{"compound": "cubic ScTiNi2", "space_group": "Fm-3m", "method": "r2SCAN", "modulus of rigidity [GPa]": 27, "modulus of elasticity in tension [GPa]": 76}
{"compound": "orthorhombic EuIrGa", "space_group": "Pnma", "method": "r2SCAN", "modulus of rigidity [GPa]": 25, "modulus of elasticity in tension [GPa]": 69}
{"compound": "tetragonal LaIrGe", "space_group": "I41md", "method": "r2SCAN", "modulus of rigidity [GPa]": 28, "modulus of elasticity in tension [GPa]": 77}
{"compound": "hexagonal CaCu5", "space_group": "P6/mmm", "method": "r2SCAN", "modulus of rigidity [GPa]": 43, "modulus of elasticity in tension [GPa]": 113}
{"compound": "cubic Os2TaIn", "space_group": "Fm-3m", "method": "r2SCAN", "modulus of rigidity [GPa]": 136, "modulus of elasticity in tension [GPa]": 349}
{"compound": "hexagonal ReB", "space_group": "P-6m2", "method": "PBE", "modulus of rigidity [GPa]": 232, "modulus of elasticity in tension [GPa]": 569}
{"compound": "orthorhombic VCoNi2", "space_group": "Cmcm", "system": "no spin", "method": "r2SCAN", "modulus of rigidity [GPa]": 110, "modulus of elasticity in tension [GPa]": 289}
{"compound": "tetragonal CaAu4Cd2", "space_group": "I4/mmm", "method": "r2SCAN", "modulus of rigidity [GPa]": 26, "modulus of elasticity in tension [GPa]": 71}
{"compound": "KPdO2(NO3)", "space_group": "P3", "method": "r2SCAN+rVV10", "modulus of rigidity [GPa]": 15, "modulus of elasticity in tension [GPa]": 40}
{"compound": "RbNbV2O8", "space_group": "Pnma", "method": "r2SCAN+rVV10", "modulus of rigidity [GPa]": 31, "modulus of elasticity in tension [GPa]": 72}
{"compound": "orthorhombic GdScS3", "space_group": "Pnma", "method": "r2SCAN", "modulus of rigidity [GPa]": 39, "modulus of elasticity in tension [GPa]": 100}
{"compound": "hexagonal LiYbAs", "space_group": "P-62m", "system": "no spin", "method": "r2SCAN", "modulus of rigidity [GPa]": 42, "modulus of elasticity in tension [GPa]": 99}
{"compound": "Li17Sn2Ge", "space_group": "R-3m", "method": "r2SCAN", "modulus of rigidity [GPa]": 13, "modulus of elasticity in tension [GPa]": 33}
{"compound": "ErFe2Si2", "space_group": "I4/mmm", "method": "PBE", "modulus of rigidity [GPa]": 71, "modulus of elasticity in tension [GPa]": 184}
{"compound": "TiCd", "space_group": "Pm-3m", "system": "no spin", "method": "r2SCAN", "modulus of rigidity [GPa]": 45, "modulus of elasticity in tension [GPa]": 118}
{"compound": "hexagonal ScTaB4", "space_group": "P6/mmm", "method": "r2SCAN", "modulus of rigidity [GPa]": 249.2, "modulus of elasticity in tension [GPa]": 562}